Computed values

A magnesium vacancy defect paired with hydrogen at an interstitial site in MgO in Fm-3m, cubic (charge +1, spin 1, about Cs symmetry, nucleus: Mg with 6 O at 2.00 to 2.23 Å, 4.81 Å from the atom with the most spin) was studied in r²SCAN on HSE06 geometries (remark: HSE06, which gave the structure, may spread the hole too far; the isotropic part lacks core polarization), where its A_iso(²⁵Mg) equals 2.06 MHz and its axial component b of the ²⁵Mg hyperfine tensor (A_∥ = A_iso + 2b) equals -0.27 MHz.

HfCl4/monolayer WSe2, freestanding (intact molecule, surface coverage 0.66 nm^-2) was studied in rev-vdW-DF2//r²SCAN+rVV10 (remark: not checked against measurements), where its binding energy to the surface (negative if bound) equals -0.41 eV.

Within HSE06 ΔSCF on r²SCAN geometries, an O atom (of a hydroxyl; neighbours Zn at 1.98 Å (which has 4 O), Zn at 2.09 Å (4 O), Zn at 2.13 Å (5 O); H at 1.026 Å; 1.03 Å from the defect) at interstitial H (charge +1; as a hydroxyl; nearest metals Zn at 2.3 Å, Zn at 2.3 Å, Zn at 2.5 Å, Zn at 2.5 Å and In at 2.6 Å) in amorphous In-Zn mixed oxide with a molar In-to-Zn ratio of 1:3 (remark: a learned potential made the glass; without the cell's charged background, about 0.2 eV higher per unit of positive charge) is found to have an oxygen 1s core-level binding energy minus its mean value in the film without defects of 1.01 eV.

Mo(CO)4/MoSi2(10-11) (hexagonal phase, Si termination) was studied in optB88-vdW//rev-vdW-DF2 (remark: the same calculation in rev-vdW-DF2 missed its lab check), where its ΔE_f [Mo(s), CH4(g), H2O(g), H2(g) reference] equals 5.59 eV.

Within scalar-relativistic r²SCAN, the bromine–palladium neutral-atom pair in isolation (lowest electronic state found, relative to the separated-atom limit) (remark: not checked against measurements) is found to have an interatomic potential energy U(r) at r = 2.2 Å of -2.751 eV.

chlorine-modified In2O3(111) (bixbyite, bare starting surface, 0.6 substitutions/nm², each replacing one O with 2 Cl) (1.78 nm^2 surface supercell) was studied in RPBE//r²SCAN+rVV10, where its ΔV_vac relative to the unmodified surface, referenced to the bulk-like potential in the slab interior equals 0.24 eV.

Within r²SCAN+rVV10, a substrate-free Hf0.5Zr0.5O2 film with a thickness of 6 cation layers, cut parallel to the (001) plane of the polar Pca21 crystal (polar axis along c, alternating Hf/Zr layers, 1 F⁻ added to the positive face and 1 F substituted for O on the negative face per 1×2 cell (53 Å²)) (remark: not checked against measurements) is found to have a ⟨d_M–F⟩ for μ_2-F at the negative polar surface of 2.26 Å, an average partial charge (Bader) of F with cation coordination number 2 at the negative polar surface of -0.78 e, a ⟨d_M–O⟩ for μ_2-O at the negative polar surface of 1.99 Å, an average partial charge (Bader) of O with cation coordination number 2 at the negative polar surface of -1.23 e, a ⟨d_M–O⟩ for μ_3-O at the negative polar surface of 2.16 Å and an average partial charge (Bader) of O with cation coordination number 3 at the negative polar surface of -1.33 e.

The etch step (*N)3Si(NH2) + HF(g) + H2O(g) → (*N)3SiF + H2O(g) + NH3(g) (HF replacing NH2, with H2O as the proton's relay) on amorphous Si3N4 substrate covered with NH2 at 4.3 per nm² and NH at 4.3 per nm² (reaction site: Si, initial bonds to N: 1.73, 1.73, 1.79 and 1.79 Å, bond broken: 1.73 Å, cell area: 1.16 nm²) was studied in HSE06-D3(BJ)//r²SCAN+rVV10 (remark: not checked against measurements; its edge-sharing tetrahedra may be unusually reactive; one patch of a glass that a learned potential made; one site of one small amorphous model; the surface is metastable, as it has a lower form), where its ΣE(isolated products) − ΣE(isolated reactants) equals -0.96 eV, its adsorbed product complex energy with respect to the isolated reactants equals -1.98 eV and its ΔE for desorbing both volatile reaction products equals 1.02 eV.

One N2 molecule in SiO2 in a low-density amorphous state (lowest-energy interstitial site of one cell, centre 3.26 Å from the nearest pristine host atom, shortest contact with the host N···O 3.26 Å, static configuration) was studied in r²SCAN+rVV10 (remark: the glass is a bond-switching model), where its overall charge on the molecule by Bader partitioning equals 0.00 e, its bond length r of the molecule equals 1.112 Å, its maximum host-atom displacement equals 0.01 Å and its E_strain (glass) equals 0.00 eV.

Within r²SCAN+rVV10//rev-vdW-DF2, the reaction Ti(N(CH3)2)2Cl* → Ti(N(CH3)2)2* + Cl* on N/Ti-terminated TiN(100) (remark: this method puts whole depositions too far uphill) is found to have a reaction energy with each species adsorbed separately of 0.67 eV.

Within r²SCAN+rVV10, Ca-doped polar orthorhombic (Pca2_1) Hf0.5Zr0.5O2 with Ca on 3.12% of cation sites, compensating vacancies on 1.56% and uncompensated vacancies on 3.12% of the O sites (relaxed lattice parameters and positions (zero stress), one Zr16Hf15CaO61 SQS, no configurational averaging) is found to have a ρ of 7.988 g/cm3 and an effective polar optical phonon frequency of 303 cm⁻¹.

The reaction Mo(cht)(CO)3 → C10H7MoO3* + H* (by C-H scission; Mo(cht)(CO)3 = tricarbonyl(cycloheptatriene)molybdenum) at a full inhibitor layer of 3-hexyne (bound by hexyne → C6H9* + ½ H2; 3.4 per nm²), less one molecule per cell, on bare (110) face of tungsten (simulation cell cross-section 1.48 nm²) was studied in r²SCAN+rVV10 (remark: not checked against measurements; no path to this product was searched; other bonds change too), where its reaction energy to the adsorbed products, relative to the separated reactants equals -3.52 eV.

Within GGA-PBEsol, YTe3 in Cmcm, orthorhombic (r²SCAN meta-GGA geometry, axes labelled b, c, a from longest to shortest) (remark: without dispersion, so weakly bound layers or chains may lie too far apart) is found to have a ρλ along the a axis at constant λ of 13.9 ×10⁻¹⁶ Ω m², a b-axis ρ₀λ figure of merit in the constant-mean-free-path approximation of 3350 ×10⁻¹⁶ Ω m², a ρλ along the c axis at constant λ of 13.9 ×10⁻¹⁶ Ω m² and a resistivity × mean free path (constant MFP, based on direction-averaged conductivity) of 20.9 ×10⁻¹⁶ Ω m².

[Sc(H3SiO4)(H2O)5]²⁺(aq) (octahedral, singlet, ligand bound by 1 O, protonated at O ×3; ligand, in any protonation state: silicate) was studied in ωB97M-V/SMD//B3LYP-D4 with 12 explicit outer waters, where its combined IAO charge of all outer-sphere H2O molecules equals 0.75 e.

Within r²SCAN+rVV10, a full inhibitor layer of benzenethiol (bound by PhSH → C6H5S* + ½ H2) on bare (111) face of copper (5.4 molecules per nm² in a 1.48 nm² surface cell) (remark: the full layer is bonded otherwise than a lone molecule) is found to have a largest opening diameter after removal of the most weakly bound molecule of 1.7 Å, a van der Waals footprint of the molecules as a fraction of the surface area of 1, a largest opening diameter of 0.1 Å and a mean height of the topmost atoms of the molecules above the surface of 6.9 Å.

Within HSE06 on r²SCAN geometries, an O atom (bonded to 3 In; 3.61 Å from the defect) at an O vacancy holding one H (charge +1; as H on metal; the missing O was bonded to 2 In and 1 Ga; nearest metals In at 2.0 Å, In at 2.2 Å, Ga at 2.9 Å, In at 3.3 Å and In at 3.9 Å) in amorphous 4:1:1 indium-gallium-zinc oxide (remark: such values missed their lab check; a learned potential made the glass; includes a lasting rearrangement of the glass) is found to have a ¹⁷O quadrupolar coupling constant C_Q of 5.83 MHz.

rock-salt-structured MgO with Mg-site Be substitution (2 in 16 f.u.) (one quasi-random cell, (001) film at -1% biaxial strain, space group P1, pseudocubic axes a ≤ b, single domain at 0 K and fixed strain) was studied in r²SCAN+rVV10 with PBEsol's Born charges and ε∞ (remark: this method missed its lab check; r2SCAN+rVV10 misses the rise in permittivity seen in real (Be,Mg)O films), where its mean zero-frequency dielectric permittivity ε(0) equals 9.62, its static dielectric constant ε_s normal to the film plane equals 10.2, its total (electronic + ionic) dielectric constant along a equals 8.89, its static relative permittivity along the b axis equals 9.77 and its static k value in the c direction equals 10.2.

Within r²SCAN, a-InGaZnO4 (cooled at 270 K/ps) with interstitial O (at a site where it rests at charge 0 as a peroxide ion, with O bonded to In at 2.16 Å, In at 2.19 Å, Zn at 2.37 Å, and O bonded to Zn at 1.96 Å, Zn at 2.06 Å) (remark: a learned potential made the glass; not checked against measurements, and a related check on crystals missed; the RPA puts such levels lower in energy; one site in one model) is found to have a (-2/0) thermodynamic transition level below the conduction band edge of 0.76 eV.

Al self-diffusion along the coherent interface of Al(111) with Ti-terminated TiN(111) (matched at 1:1 surface cells, rotated by 0°, TiN strained by -5.6% and -5.6%) was studied in GGA-PBEsol (remark: the same calculation in r2SCAN missed its lab check; an idealized interface), where its aluminum vacancy formation energy equals 0.76 eV.

A surface Mo atom (bonded to 2 O and 10 Mo, and to Cl of the adsorbate; 1.1 Å below the adsorbate-free surface's top heavy atom; one of 2 alike) beside reacted TiCl4 (split into Cl2Ti (on Mo and O) and 2 × Cl (on Mo)) on (110) surface of molybdenum with a 2×1 superstructure of oxygen in threefold hollows at half-monolayer coverage (areal coverage of 0.89 per square nanometer) was studied in r²SCAN+rVV10 (remark: other products may be lower), where its min. Mo-O bond distance equals 2.04 Å, its largest bond length d(Mo–O) equals 2.09 Å, its Mo-Mo bond length (min) equals 2.69 Å, its longest Mo–Mo bond equals 3.17 Å and its interatomic distance of the Mo-Cl bond (substrate to adsorbate) equals 2.59 Å.

the gas-phase reaction CHBr3⁻ → CBr3⁻ + H was studied in ωB97M-V//ωB97X-D3(BJ) (remark: not checked against measurements), where its 0 K dissociation energy equals 2.74 eV.

gaseous ZrOBr⁺ (singlet, cation of: bromooxozirconium) was studied in ωB97X-D3(BJ), where its distance between the zirconium and oxygen atoms equals 1.681 Å, its distance between the zirconium and bromine atoms equals 2.421 Å and its θ_Br-Zr-O equals 108 degrees.

Within r²SCAN on r²SCAN+rVV10 geometries, a Si atom (bonded to H and 3 N) of intact adsorbed SiH(NMe2)3 on clean α-Al2O3(0001) (areal coverage of 0.73 per square nanometer) is found to have an atoms-in-molecules (AIM) charge on Si in the ground state of 2.92 e, a final-state partial charge on Si from Bader analysis, including the charge of the core hole of 2.52 e and a number of electrons gained by the adsorbate on core-hole formation from Bader analysis, which overestimates the charge transfer of 0.13.

the helium–lithium neutral-atom pair in isolation (lowest state found, impact parameter b = 0, vs. E_cm) was studied in scalar-relativistic ωB97M-V (remark: not checked against measurements), where its minimum internuclear distance at a collision energy of 1 eV equals 1.309 Å, its minimum internuclear distance at a collision energy of 3 eV equals 1.030 Å, its minimum internuclear distance at a collision energy of 10 eV equals 0.769 Å, its minimum internuclear distance at a collision energy of 30 eV equals 0.540 Å, its minimum internuclear distance at a collision energy of 100 eV equals 0.3024 Å and its minimum internuclear distance at a collision energy of 300 eV equals 0.151 Å.